formula, symmetry, theory, formation energy [eV per atom]
Cs₄Sc₃F₁₃, P4/mmm, DFT (r2SCAN), -3.77
Cs2AgGdCl6, Fm-3m, DFT (r2SCAN), -2.15
PNH₃F, P2₁/c, r²SCAN+D4, -0.71
CaMnVTe3, P-6m2, r²SCAN+rVV10, -1.00
NaLi₂Pb, Fm-3m, DFT (r2SCAN), -0.32
La₂TiSeS₄, Pmc2₁, r²SCAN+rVV10, -2.11
Gd₂Os₃Ir, P6₃/mmc, DFT (r2SCAN), -0.41
ordered Na₀.₅Li₁.₅O, Ibam, r²SCANh, -1.76